DFT results

HSE06+SOC gives hole transport in BaAg2MgV2O8 (space group P-3, #147) an absolute Seebeck coefficient S(T = 300 K) at doping level N = 1e+18 cm⁻³ of 796 μV K⁻¹, an absolute Seebeck coefficient S(T = 300 K) at doping level N = 1e+19 cm⁻³ of 597 μV K⁻¹, an absolute Seebeck coefficient S(T = 300 K) at doping level N = 1e+20 cm⁻³ of 399 μV K⁻¹ and an absolute Seebeck coefficient S(T = 300 K) at doping level N = 1e+21 cm⁻³ of 201 μV K⁻¹.

r2SCAN+SOC gives conduction electrons in ScTaIr2Sb2 (space group Pmn21, #31) (remark: The undoped crystal's own electrons and holes change the coefficient by 10 μV/K or more up to 10¹⁹ per cm³ at 900 K, and the second set's often at heavier doping and lower temperature too. Those values hang on the gap, and on giving electrons and holes the same relaxation time. HSE06 gives these bands a gap of 1.12 eV) an absolute Seebeck coefficient S(T = 300 K) at doping level N = 1e+18 cm⁻³ of -434 μV K⁻¹, an absolute Seebeck coefficient S(T = 300 K) at doping level N = 1e+19 cm⁻³ of -241 μV K⁻¹, an absolute Seebeck coefficient S(T = 300 K) at doping level N = 1e+20 cm⁻³ of -94 μV K⁻¹ and an absolute Seebeck coefficient S(T = 300 K) at doping level N = 1e+21 cm⁻³ of -34 μV K⁻¹.

r2SCAN+SOC gives hole transport in In3AsTeSe2 (space group Cm, #8) (remark: The undoped crystal's own electrons and holes change the coefficient by 10 μV/K or more up to 10¹⁹ per cm³ at 900 K, and the second set's often at heavier doping and lower temperature too. Those values hang on the gap, and on giving electrons and holes the same relaxation time. r2SCAN usually makes a gap too narrow. HSE06 gives these bands a gap of 1.10 eV) an absolute Seebeck coefficient S(T = 300 K) at doping level N = 1e+18 cm⁻³ of 562 μV K⁻¹, an absolute Seebeck coefficient S(T = 300 K) at doping level N = 1e+19 cm⁻³ of 365 μV K⁻¹, an absolute Seebeck coefficient S(T = 300 K) at doping level N = 1e+20 cm⁻³ of 179 μV K⁻¹ and an absolute Seebeck coefficient S(T = 300 K) at doping level N = 1e+21 cm⁻³ of 29 μV K⁻¹.

r2SCAN+SOC predicts that conduction electrons in Ca6AlN5 (space group P63/mcm, #193) (remark: The undoped crystal's own electrons and holes change the coefficient by 10 μV/K or more up to 10¹⁸ per cm³ at 900 K, and the second set's often at heavier doping and lower temperature too. Those values hang on the gap, and on giving electrons and holes the same relaxation time. r2SCAN usually makes a gap too narrow. HSE06 gives these bands a gap of 1.50 eV) has an absolute Seebeck coefficient S(T = 300 K) at doping level N = 1e+18 cm⁻³ of -373 μV K⁻¹, an absolute Seebeck coefficient S(T = 300 K) at doping level N = 1e+19 cm⁻³ of -186 μV K⁻¹ and an absolute Seebeck coefficient S(T = 300 K) at doping level N = 1e+20 cm⁻³ of -57 μV K⁻¹.